Computed values

Compound & Symmetry & Method & Electronic density of states near the Fermi level (within about 0.4 eV) [states/eV per atom] \\
\hline
triclinic W2Al2S3O5 & P1 & DFT-LDA & 0.345 \\